Simulation summary

Mn-doped ZnO (P63mc, 1.39% of Zn sites substituted, 5.9×10²⁰ cm⁻³), non-SOC calculation, ordered array of neutral impurities, host at its undoped r2SCAN lattice constants
functional: LAK on r²SCAN geometries
remark: not checked against measurements
atom-projected weight of Mn at the conduction band edge EC: 0.7 %
conduction band edge spin splitting (minority minus majority): 0.017 eV